Within r2SCAN meta-GGA, tetragonal Ag8Te [I4/mmm] is found to have an enthalpy of formation of 0.02 eV/atom.
The 237Np Mössbauer spectrum of Rb4Np3O10 [I4/mmm] was studied in r2SCAN meta-GGA, where its average isomer shift relative to NpAl2 equals -42 mm/s.
monoclinic PtAg4Au [C2/m] was studied in r2SCAN meta-GGA, where its mean Bader charge on platinum atoms equals -0.42 e, its mean Bader charge on silver atoms equals 0.17 e and its mean Bader charge on gold atoms equals -0.27 e.
Within r2SCAN meta-GGA, monoclinic TiTa5 [P21/m] is found to have an enthalpy of formation of 0.04 eV/atom.
Within r2SCAN+U+rVV10, monoclinic CsTlFe2Cl8 [C2/m] is found to have a Bader volume averaged over Cs sites of 38.6 Å³, a Bader volume averaged over Tl sites of 32.6 Å³, a Bader volume averaged over Fe sites of 11.2 Å³ and a Bader volume averaged over Cl sites of 33.3 Å³.
KMnHP3O10 [C2/c] was studied in r2SCAN+U, where its modulus of the manganese nuclear quadrupole coupling e²Qq/h equals 54.0 MHz, its highest-frequency Mn NQR line equals 15.7 MHz, its EFG tensor eigenvalue Vzz for H equals 0.56 ×10²¹ V/m², its asymmetry parameter of the electric field gradient at H equals 0.58, its modulus of the hydrogen nuclear quadrupole coupling e²Qq/h equals 0.039 MHz and its highest-frequency H NQR line equals 0.035 MHz.
orthorhombic YTaO2(TeO3)2 [Cmce] was studied in r2SCAN meta-GGA, where its electron effective mass for density of states calculations equals 2.3 m0, its effective density of states in the conduction band at 300 K equals 8.6e+19 cm⁻³, its energy of the next conduction band above the lowest one equals 0.00 eV, its hole effective mass mh* equals 2.0 m0, its DOS effective mass m*_DOS (holes) equals 2.8 m0 and its valence band effective density of states Nv at 300 K equals 1.2e+20 cm⁻³.
Within r2SCAN meta-GGA, orthorhombic Ca3Ni4Si4 [Immm] is found to have a Re εr at 633 nm wavelength of -5.4 and an imaginary dielectric function ε2(633 nm) of 11.
Within r2SCAN meta-GGA, cubic Ba2Mg6PdZn [Fm-3m] is found to have a Re εr at 633 nm wavelength of 0.20 and an imaginary dielectric function ε2(633 nm) of 19.
Within r2SCAN+U+rVV10 shifted to the HSE06 gap, trigonal NaBaCrCl6 [P312] is found to have a direct optical absorption onset E_onset at 1 μm⁻¹ of 4.26 eV, a theoretical absorption onset energy minus bandgap of 0.08 eV, a direct optical absorption onset E_onset at 10 μm⁻¹ of 4.56 eV, a direct contribution to the absorption coefficient at 589 nm of 0.00 per μm and an ideal solar conversion efficiency of a 0.5 micron thick PV cell without phonon-assisted absorption of 0.0 %.
Within HSE06 hybrid DFT, triclinic TlMnFe2Cl8 [P1] is found to have a theoretical Eg^dir of 1.53 eV and a theoretical E_gap with SO coupling of 1.50 eV.
monoclinic Sr2CuIn3 [Cm] was studied in r2SCAN meta-GGA, where its G-modulus equals 23.9 GPa, its Young's modulus of elasticity equals 60.5 GPa, its ν equals 0.26, its volumetric mass density equals 5.88 g/cc, its K equals 42.2 GPa and its universal anisotropy index (5G_V/GR + KV/KR − 6) equals 0.45.
tetragonal RuPtGa2 [P4/mmm] was studied in r2SCAN meta-GGA, where its 400–700 nm absorption cross section per volume of a sphere in water in the small-particle limit equals 16 μm²/μm³ and its 700–1350 nm absorption cross section per volume of a sphere in water in the small-particle limit equals 6.7 μm²/μm³.
orthorhombic Pt4Sb [Imma] was studied in r2SCAN meta-GGA, where its mean atomic volume equals 16.8 Å^3/atom.
Na6CoCl8 [R-3m] was studied in r2SCAN+U, where its mean atomic volume equals 22.9 Å^3/atom.
Within r2SCAN+rVV10, triclinic RhS2O6F2 [P-1] is found to have an EFG tensor eigenvalue Vzz for Rh of -12.4 ×10²¹ V/m², an asymmetry parameter of the electric field gradient at Rh of 0.06, an EFG tensor eigenvalue Vzz for S of 7.63 ×10²¹ V/m², an asymmetry parameter of the electric field gradient at S of 0.35, a modulus of the sulfur nuclear quadrupole coupling e²Qq/h of 12.8 MHz and a highest-frequency S NQR line of 6.53 MHz.
orthorhombic La2EuH8 [Immm] was studied in r2SCAN meta-GGA, where its net spin moment equals 0.64 μB per atom.
hexagonal Ta4InSiC2 [P-6m2] was studied in r2SCAN meta-GGA, where its ωp equals 3.78 eV, its Fermi velocity vF (rms) equals 4.93 ×10⁵ m/s, its resistivity–mean free path product (ρλ) equals 18.8 ×10⁻¹⁶ Ω m², its lowest free-carrier plasma energy equals 2.30 eV, its Drude plasma energy (maximum over directions) equals 4.33 eV and its best-axis ρλ equals 14.4 ×10⁻¹⁶ Ω m².
Within r2SCAN+rVV10, C20H28N6O6S2 [P-1] is found to have an electron effective mass at 5° from the b axis of 11 m0, a me* at 6° from c of 12 m0 and an electron eff. mass (8° off the (100) normal) of 40 m0.
monoclinic calcium metatantalate [C2/m] was studied in r2SCAN+SOC, where its electronic band gap at the r2SCAN+SOC level equals 4.74 eV. Experiment gives CaTa2O6 (phase not stated) a band gap of 4.0 eV.
Within r2SCAN meta-GGA, tetragonal Mg5Pd4Ga [P4/mmm] is found to have a 400–700 nm absorption cross section per volume of a sphere in water in the small-particle limit of 23 μm²/μm³ and a 700–1350 nm absorption cross section per volume of a sphere in water in the small-particle limit of 2.6 μm²/μm³.
Within r2SCAN meta-GGA, monoclinic manganese aluminum germanide [Cm] is found to have a mean Bader charge on manganese atoms of -0.14 e, a mean Bader charge on aluminum atoms of 1.16 e and a mean Bader charge on germanium atoms of -1.01 e.
Within r2SCAN meta-GGA, monoclinic Sr3Ga2N4 [C2/c] is found to have a mean Bader charge on strontium atoms of 1.46 e, a mean Bader charge on gallium atoms of 1.42 e and a mean Bader charge on nitrogen atoms of -1.80 e.
triclinic C6H11N7O4 [P-1] was studied in r2SCAN+SOC, where its electronic band gap at the r2SCAN+SOC level equals 2.98 eV.
Within r2SCAN+U, triclinic Mo2O2(PO4)(P2O7) [P-1] is found to have an E_above_hull of 3 meV/atom and a volumetric mass density of 3.16 g/cc.
In2HfF11 [Ibam] was studied in r2SCAN meta-GGA, where its F 2p electron count per atom (filled states) equals 5.6 and its centroid of the occupied F 2p PDOS (E_VBM = 0) equals -1.76 eV.
Within r2SCAN+rVV10, orthorhombic Sr5Sb4 [Cmce] is found to have a 11 component of the elastic stiffness tensor in Voigt notation of 70.9 GPa, a 12 component of the elastic stiffness tensor in Voigt notation of 16.5 GPa, a 13 component of the elastic stiffness tensor in Voigt notation of 16.7 GPa, a 22 component of the elastic stiffness tensor in Voigt notation of 72.2 GPa, a 23 component of the elastic stiffness tensor in Voigt notation of 24.0 GPa and a 33 component of the elastic stiffness tensor in Voigt notation of 71.1 GPa.
Within r2SCAN+rVV10, tetragonal BaZnBiAs [I4/mmm] is found to have an imaginary dielectric function ε2 (interband only) at 0.5 eV of 27, an imaginary dielectric function ε2 (interband only) at 0.75 eV of 12, an imaginary dielectric function ε2 (interband only) at 1 eV of 5.6, an imaginary dielectric function ε2 (interband only) at 1.25 eV of 3.5, an imaginary dielectric function ε2 (interband only) at 1.5 eV of 4.2 and an imaginary dielectric function ε2 (interband only) at 2 eV of 4.7.
Within r2SCAN meta-GGA, orthorhombic Sc11Ru4Sn9 [Cmmm] is found to have a saturation magnetization of 0.035 T and a Fermi-level spin polarization of 2 %.
Within r2SCAN+rVV10, monoclinic Ce2AgBr8 [C2/m] is found to have an ωp of 0.28 eV, a Fermi velocity vF (rms) of 0.29 ×10⁵ m/s, a resistivity–mean free path product (ρλ) of 210 ×10⁻¹⁶ Ω m², a lowest free-carrier plasma energy of 0.09 eV, a Drude plasma energy (maximum over directions) of 0.45 eV and a best-axis ρλ of 88.9 ×10⁻¹⁶ Ω m².
Within r2SCAN shifted to the HSE06 gap, rhombohedral NaScNb(PO4)3 [R3c] is found to have a refractive index in the long-wavelength limit of 1.74, an ε_inf of 3.03, a n at 589 nm of 1.78, a long-wavelength birefringence of 0.013, an optical anisotropy Δn (589 nm) of 0.012 and a νd of 26.
rhombohedral Li2PbGeBr6 [R3] was studied in r2SCAN+SOC, where its spin splitting of the valence band equals 34 meV, its VB spin-splitting coefficient α equals 0.35 eV Å, its SOC-induced conduction-band spin splitting equals 230 meV and its linear spin-splitting coefficient of the conduction band equals 0.98 eV Å.